DFT results

Compound; Space group; Functional; Linear dichroism in F K-edge XAS [Mb]; Energy of the first F K-edge peak below the conduction band minimum (BSE) [eV]
SmSF; P4/nmm, No. 129; BSE on r²SCAN; 1.01; -2.0